Computed values

Within r2SCAN meta-GGA, orthorhombic Sc-Sn compound ScSn (#63) is found to have an orbital-resolved DOS at EF for Sc 3d (eV⁻¹ per Sc atom) of 0.83, an orbital-resolved DOS at EF for Sn 5s (eV⁻¹ per Sn atom) of 0.005 and an orbital-resolved DOS at EF for Sn 5p (eV⁻¹ per Sn atom) of 0.26.
orthorhombic Y-Co-Rh compound Y₆CoRh₅ (#65) was studied in r2SCAN meta-GGA, where its orbital-resolved DOS at EF for Y 4d (eV⁻¹ per Y atom) equals 0.24, its orbital-resolved DOS at EF for Co 3d (eV⁻¹ per Co atom) equals 0.12 and its orbital-resolved DOS at EF for Rh 4d (eV⁻¹ per Rh atom) equals 0.30.
Within r2SCAN meta-GGA, hexagonal zirconium manganese silicide Zr₆MnSi₂ (#189) is found to have an orbital-resolved DOS at EF for Zr 4d (eV⁻¹ per Zr atom) of 1.02, an orbital-resolved DOS at EF for Mn 3d (eV⁻¹ per Mn atom) of 0.50 and an orbital-resolved DOS at EF for Si 3p (eV⁻¹ per Si atom) of 0.16.
C14 Laves phase DyOs₂ was studied in r2SCAN meta-GGA, where its orbital-resolved DOS at EF for Dy 5d (eV⁻¹ per Dy atom) equals 0.41 and its orbital-resolved DOS at EF for Os 5d (eV⁻¹ per Os atom) equals 1.18.
Within r2SCAN meta-GGA, tetragonal Pd-Cu-Al compound Pd₅Cu₄Al (#123) is found to have an orbital-resolved DOS at EF for Pd 4d (eV⁻¹ per Pd atom) of 0.18, an orbital-resolved DOS at EF for Cu 3d (eV⁻¹ per Cu atom) of 0.15 and an orbital-resolved DOS at EF for Al 3p (eV⁻¹ per Al atom) of 0.28.
Within r2SCAN meta-GGA, Ta15Nb (Cmmm) is found to have an orbital-resolved DOS at EF for Ta 5d (eV⁻¹ per Ta atom) of 1.08 and an orbital-resolved DOS at EF for Nb 4d (eV⁻¹ per Nb atom) of 1.01.
Within r2SCAN+U+rVV10, monoclinic thallium nickel chloride Tl₃NiCl₆ (#14) is found to have an orbital-resolved DOS at EF for Tl 6s (eV⁻¹ per Tl atom) of 0.17, an orbital-resolved DOS at EF for Tl 6p (eV⁻¹ per Tl atom) of 0.002, an orbital-resolved DOS at EF for Ni 3d (eV⁻¹ per Ni atom) of 0.086 and an orbital-resolved DOS at EF for Cl 3p (eV⁻¹ per Cl atom) of 0.11.
Within r2SCAN meta-GGA, monoclinic palladium platinum antimonide Pd₂Pt₈Sb (#12) is found to have an orbital-resolved DOS at EF for Pd 4d (eV⁻¹ per Pd atom) of 1.12, an orbital-resolved DOS at EF for Pt 5d (eV⁻¹ per Pt atom) of 1.24, an orbital-resolved DOS at EF for Sb 5s (eV⁻¹ per Sb atom) of 0.10 and an orbital-resolved DOS at EF for Sb 5p (eV⁻¹ per Sb atom) of 0.18.
monoclinic La-Rh-Pd compound La₂RhPd (#12) was studied in r2SCAN meta-GGA, where its orbital-resolved DOS at EF for La 5d (eV⁻¹ per La atom) equals 0.75, its orbital-resolved DOS at EF for La 4f (eV⁻¹ per La atom) equals 0.071, its orbital-resolved DOS at EF for Rh 4d (eV⁻¹ per Rh atom) equals 0.16 and its orbital-resolved DOS at EF for Pd 4d (eV⁻¹ per Pd atom) equals 0.085.
monoclinic Sc-Zr-Sn compound ScZrSn₂ (#13) was studied in r2SCAN meta-GGA, where its orbital-resolved DOS at EF for Sc 3d (eV⁻¹ per Sc atom) equals 0.48, its orbital-resolved DOS at EF for Zr 4d (eV⁻¹ per Zr atom) equals 0.44, its orbital-resolved DOS at EF for Sn 5s (eV⁻¹ per Sn atom) equals 0.005 and its orbital-resolved DOS at EF for Sn 5p (eV⁻¹ per Sn atom) equals 0.11.
rhombohedral Ba-Mg-Ag compound BaMg₄Ag₂ (#166) was studied in r2SCAN meta-GGA, where its orbital-resolved DOS at EF for Ba 5d (eV⁻¹ per Ba atom) equals 1.02 and its orbital-resolved DOS at EF for Ag 4d (eV⁻¹ per Ag atom) equals 0.029.
Within r2SCAN meta-GGA, monoclinic sodium copper arsenide Na₃CuAs₃ (#12) is found to have an orbital-resolved DOS at EF for Cu 3d (eV⁻¹ per Cu atom) of 0.20, an orbital-resolved DOS at EF for As 4s (eV⁻¹ per As atom) of 0.015 and an orbital-resolved DOS at EF for As 4p (eV⁻¹ per As atom) of 0.45.
Within r2SCAN meta-GGA, La3ZnSi2 (Pnma) is found to have an orbital-resolved DOS at EF for La 5d (eV⁻¹ per La atom) of 0.66, an orbital-resolved DOS at EF for La 4f (eV⁻¹ per La atom) of 0.056, an orbital-resolved DOS at EF for Zn 3d (eV⁻¹ per Zn atom) of 0.011 and an orbital-resolved DOS at EF for Si 3p (eV⁻¹ per Si atom) of 0.12.
monoclinic sodium yttrium manganese selenide Na₂YMnSe₄ (#10) was studied in r2SCAN meta-GGA, where its orbital-resolved DOS at EF for Y 4d (eV⁻¹ per Y atom) equals 0.039, its orbital-resolved DOS at EF for Mn 3d (eV⁻¹ per Mn atom) equals 0.39 and its orbital-resolved DOS at EF for Se 4p (eV⁻¹ per Se atom) equals 0.32.
Within r2SCAN meta-GGA, tetragonal strontium iridium palladium antimonide Sr₂Ir₃PdSb₄ (#115) is found to have an orbital-resolved DOS at EF for Sr 4d (eV⁻¹ per Sr atom) of 0.35, an orbital-resolved DOS at EF for Ir 5d (eV⁻¹ per Ir atom) of 0.62, an orbital-resolved DOS at EF for Pd 4d (eV⁻¹ per Pd atom) of 0.32, an orbital-resolved DOS at EF for Sb 5s (eV⁻¹ per Sb atom) of 0.028 and an orbital-resolved DOS at EF for Sb 5p (eV⁻¹ per Sb atom) of 0.37.
Within r2SCAN meta-GGA, Sc2Mg2Ti (I4/mmm) is found to have an orbital-resolved DOS at EF for Sc 3d (eV⁻¹ per Sc atom) of 0.66 and an orbital-resolved DOS at EF for Ti 3d (eV⁻¹ per Ti atom) of 0.35.
Pd3AuB (Amm2) was studied in r2SCAN meta-GGA, where its orbital-resolved DOS at EF for Pd 4d (eV⁻¹ per Pd atom) equals 0.25, its orbital-resolved DOS at EF for Au 5d (eV⁻¹ per Au atom) equals 0.12 and its orbital-resolved DOS at EF for B 2p (eV⁻¹ per B atom) equals 0.29.
NbRh4In3 (I4/mmm) was studied in r2SCAN meta-GGA, where its orbital-resolved DOS at EF for Nb 4d (eV⁻¹ per Nb atom) equals 0.34, its orbital-resolved DOS at EF for Rh 4d (eV⁻¹ per Rh atom) equals 0.24, its orbital-resolved DOS at EF for In 5s (eV⁻¹ per In atom) equals 0.011 and its orbital-resolved DOS at EF for In 5p (eV⁻¹ per In atom) equals 0.090.
orthorhombic Ti-Mn-Au compound Ti₆Mn₅Au (#71) was studied in r2SCAN meta-GGA, where its orbital-resolved DOS at EF for Ti 3d (eV⁻¹ per Ti atom) equals 0.80, its orbital-resolved DOS at EF for Mn 3d (eV⁻¹ per Mn atom) equals 0.80 and its orbital-resolved DOS at EF for Au 5d (eV⁻¹ per Au atom) equals 0.12.
Within r2SCAN meta-GGA, orthorhombic cobalt nickel boride CoNiB₂ (#38) is found to have an orbital-resolved DOS at EF for Co 3d (eV⁻¹ per Co atom) of 0.54, an orbital-resolved DOS at EF for Ni 3d (eV⁻¹ per Ni atom) of 0.25 and an orbital-resolved DOS at EF for B 2p (eV⁻¹ per B atom) of 0.13.
Within r2SCAN meta-GGA, rhombohedral Y-Nb-Fe compound YNb₂Fe₉ (#166) is found to have an orbital-resolved DOS at EF for Y 4d (eV⁻¹ per Y atom) of 0.25, an orbital-resolved DOS at EF for Nb 4d (eV⁻¹ per Nb atom) of 1.04 and an orbital-resolved DOS at EF for Fe 3d (eV⁻¹ per Fe atom) of 0.40.
Within r2SCAN meta-GGA, Ca3Pa2ZrN6 (C2/m) is found to have an orbital-resolved DOS at EF for Ca 3d (eV⁻¹ per Ca atom) of 0.36, an orbital-resolved DOS at EF for Pa 6d (eV⁻¹ per Pa atom) of 0.29, an orbital-resolved DOS at EF for Pa 5f (eV⁻¹ per Pa atom) of 1.37, an orbital-resolved DOS at EF for Zr 4d (eV⁻¹ per Zr atom) of 1.07 and an orbital-resolved DOS at EF for N 2p (eV⁻¹ per N atom) of 0.053.
orthorhombic Sc-Ir-Zn compound Sc₆IrZn₅ (#65) was studied in r2SCAN meta-GGA, where its orbital-resolved DOS at EF for Sc 3d (eV⁻¹ per Sc atom) equals 0.79, its orbital-resolved DOS at EF for Ir 5d (eV⁻¹ per Ir atom) equals 0.12 and its orbital-resolved DOS at EF for Zn 3d (eV⁻¹ per Zn atom) equals 0.015.
tetragonal Ca-Mg compound CaMg₄ (#87) was studied in r2SCAN meta-GGA, where its orbital-resolved DOS at EF for Ca 3d (eV⁻¹ per Ca atom) equals 0.68.